formula; system; method; remark; result
unsupported 8-cation-layer (101) slab cleaved from ferroelectric o-Hf0.5Zr0.5O2 (Pca21); polar axis c, Hf and Zr in alternate planes, at -1.5% biaxial strain, with 1 × (OH⁻ added on the positive face and H⁺ added on the negative face) per 36 Å² cell; HSE06 on r2SCAN+rVV10 geometries; "not checked against measurements; sensitive to the arrangement of H; the k-mesh can miss a band edge"; "bulk-referenced electron affinity (positive polarization face) 1.32 eV; electron affinity from the bulk CBM at the negative polar surface 1.22 eV"
unsupported 4-cation-layer (100) slab cleaved from ferroelectric o-ZrO2 (Pca21); polar along c, each face carrying 2 H2O per 26 Å² surface cell; HSE06 on r2SCAN+rVV10 geometries; "not checked against measurements; sensitive to the arrangement of H; the k-mesh can miss a band edge"; electron affinity (EA) based on the bulk conduction band edge, averaged over the top and bottom surfaces 1.51 eV
a free-standing (011) film of 8 cation layers cut from polar orthorhombic (Pca21) HfO2; polar axis c, with 1 × (O added as a peroxide) on each face per 37 Å² cell; one-shot HSE06 on r2SCAN+rVV10 orbitals and geometries; "not checked against measurements; it may have no barrier to the lower form; only metastable; the k-mesh can miss a band edge"; "bulk-referenced electron affinity (positive polarization face) 0.46 eV; electron affinity from the bulk CBM at the negative polar surface 1.66 eV"